Calculated properties

A C atom (bonded to 3 H and C; one of 2 alike) of intact adsorbed Ru(EtCp)2 on (100)-oriented Si0.5Ge0.5 with a bare surface (tilted dimers, p(2×2) superstructure) (coverage 0.82 per nm²) was studied in r2SCAN on r2SCAN+rVV10 geometries (remark: one random arrangement of the alloy; partly dissociated, with a bond stretched by over 18%), where its Bader charge of C (ground state) equals -0.04 e, its Bader charge of C (with the core hole, counting its charge) equals -1.10 e, its adsorbate's gain of Bader electrons with the core hole (which overstates the charge transfer) equals 0.25 and its range of the initial-state C 1s shifts over the like atoms (highest less lowest) equals 0.13 eV.
A C atom (bonded to 3 H and C; one of 6 alike) of intact adsorbed W(NtBu)2(NMe2)2 on clean Cu(111) surface (coverage 0.67 per nm²) was studied in r2SCAN on r2SCAN+rVV10 geometries, where its Bader charge of C (ground state) equals 0.02 e and its range of the initial-state C 1s shifts over the like atoms (highest less lowest) equals 0.40 eV.
A C atom (bonded to 3 H and C; one of 9 alike) of intact adsorbed Ga(tBu)3 on silanol-terminated SiO2 (α-cristobalite, (101) face) with 4.9 single ≡Si–OH sites per nm² (coverage 0.61 per nm²) was studied in r2SCAN on r2SCAN+rVV10 geometries, where its Bader charge of C (ground state) equals -0.01 e, its Bader charge of C (with the core hole, counting its charge) equals -1.11 e, its adsorbate's gain of Bader electrons with the core hole (which overstates the charge transfer) equals 0.06 and its range of the initial-state C 1s shifts over the like atoms (highest less lowest) equals 0.58 eV.
HfC (Fm-3m) was studied in r2SCAN meta-GGA, where its Bader charge of C (on the site beside 6 Hf) equals -2.01 e and its Bader charge of Hf (on the site beside 6 C) equals 2.01 e.
an extra C atom in amorphous Ti42C17N41 (in one cell, at the highest saddle of the easiest endless path, with nearby atoms C 1.36, Ti 2.00, Ti 2.01, Ti 2.22 Å away) was studied in r2SCAN meta-GGA (remark: a learned potential made the glass), where its Bader charge of C equals -0.64 e, its rough partial volume of C equals 11.3 Å³ and its largest displacement of a host atom (one of C) equals 0.46 Å.
A C atom (bonded to H and 2 C, and to Zn of the surface; one of 2 alike) of adsorbed InCp (with a ligand detached from its metal) on clean a-InGaZnO4 slab (coverage 0.86 per nm²) was studied in r2SCAN on r2SCAN+rVV10 geometries (remark: one small patch, and a learned potential made the glass; partly dissociated, with a bond stretched by over 18%), where its Bader charge of C (ground state) equals -0.15 e, its Bader charge of C (with the core hole, counting its charge) equals -1.29 e, its adsorbate's gain of Bader electrons with the core hole (which overstates the charge transfer) equals 0.28 and its range of the initial-state C 1s shifts over the like atoms (highest less lowest) equals 0.10 eV.
A C atom (bonded to H, C and 2 Co) of intact adsorbed dicobalt hexacarbonyl tert-butylacetylene on hydroxylated monoclinic HfO2(-111), with 2.3 terminal OH and 2.3 bridging OH per nm² (coverage 0.76 per nm²) was studied in r2SCAN on r2SCAN+rVV10 geometries, where its Bader charge of C (ground state) equals -0.40 e.
Within r2SCAN on r2SCAN+rVV10 geometries, a C atom (in C2H5N; bonded to 2 H and N, and to Ir of the surface) of the adsorbed product of the step NMe2* → MeN=CH2* + H* (earlier: NMe2 is adsorbed alone) on bare Ir(111) (coverage 0.98 per nm²) (remark: the product may have lower forms) is found to have a Bader charge of C (ground state) of 0.28 e, a Bader charge of C (with the core hole, counting its charge) of -0.71 e and an adsorbate's gain of Bader electrons with the core hole (which overstates the charge transfer) of 0.80.
Within r2SCAN on r2SCAN+rVV10 geometries, a C atom (in C2H6GaO3; bonded to 3 H and Ga) of the adsorbed product of the step O-GaMe2* + O3 → O-GaMe(OOOMe)* (earlier: GaMe3 binds at O-H and loses Me as CH4) on hydroxyl-covered β-Ga2O3(010) slab with 5.8 terminal and 5.8 bridging OH per nm² of surface (coverage 0.73 per nm²) (remark: the product may have lower forms) is found to have a Bader charge of C (ground state) of -0.41 e, a Bader charge of C (with the core hole, counting its charge) of -1.23 e and an adsorbate's gain of Bader electrons with the core hole (which overstates the charge transfer) of 0.19.
A complex of a La atom occupying a Zr lattice site and a C atom occupying an O lattice site in monoclinic ZrO2 (charge -1, on the O site with 4 Zr at 2.15 to 2.27 Å, atom: C with 1 O at 1.54 Å, 3 Zr at 2.10 to 2.37 Å and 1 La at 2.48 Å, part of the defect) was studied in r2SCAN meta-GGA, where its Bader charge of C (ground state) equals -0.98 e.
A C atom (bonded to O and 2 C) of intact adsorbed phenol on pristine RuAl (110) facet (coverage 1.00 per nm²) was studied in r2SCAN on r2SCAN+rVV10 geometries, where its Bader charge of C (ground state) equals 0.28 e, its Bader charge of C (with the core hole, counting its charge) equals -0.72 e and its adsorbate's gain of Bader electrons with the core hole (which overstates the charge transfer) equals 0.82.
A complex of a N monovacancy and a C atom occupying a N lattice site in sinoite (Si2N2O) (charge +2, atom: C with 3 Si at 1.70 to 1.81 Å, part of the defect) was studied in r2SCAN meta-GGA, where its Bader charge of C (ground state) equals -2.58 e.
A C atom (in C2H6Al; bonded to 3 H and Al) of reacted AlMe2Cl (split into C2H6Al (on F, O and Zn) and Cl (on Zn)) on fluorinated wurtzite ZnO(10-10) (F coverage 11.9 nm⁻²) (coverage 0.75 per nm²) was studied in r2SCAN on r2SCAN+rVV10 geometries (remark: the surface is metastable, as it has a lower form; other products may be lower), where its Bader charge of C (ground state) equals -0.77 e, its Bader charge of C (with the core hole, counting its charge) equals -1.38 e and its adsorbate's gain of Bader electrons with the core hole (which overstates the charge transfer) equals 0.16.
A C atom (bonded to O and W, and to N of the surface; C-O 1.29 Å, C-W 2.20 Å, C-surface N 1.44 Å) of intact adsorbed W(CO)6 on pristine AlN (10-10) facet (coverage 1.08 per nm²) was studied in r2SCAN on r2SCAN+rVV10 geometries (remark: at best metastable, as a reacted form is lower; a bond of the surface opens; less sure, as electrons probably drifted into a level that the hole pulls down), where its Bader charge of C (with the core hole, counting its charge) equals 0.04 e and its adsorbate's gain of Bader electrons with the core hole (which overstates the charge transfer) equals 0.72.
Within r2SCAN on r2SCAN+rVV10 geometries, a C atom (in CH3; bonded to 3 H, and to Si of the surface) of reacted AlMe3 (split into C2H6AlBr (with Br from the slab, with no bond to the surface) and CH3 (on Si)) on bromine-passivated Si(100)-2×1 surface with a single Br on every dimer atom (coverage 0.85 per nm²) (remark: other products may be lower) is found to have a Bader charge of C (ground state) of -0.90 e, a Bader charge of C (with the core hole, counting its charge) of -1.46 e and an adsorbate's gain of Bader electrons with the core hole (which overstates the charge transfer) of 0.32.
A C atom (bonded to 3 H and C) of intact adsorbed EtSH on bare zinc-blende ZnS(110) (coverage 0.82 per nm²) was studied in r2SCAN on r2SCAN+rVV10 geometries, where its Bader charge of C (ground state) equals -0.03 e, its Bader charge of C (with the core hole, counting its charge) equals -1.12 e and its adsorbate's gain of Bader electrons with the core hole (which overstates the charge transfer) equals 0.13.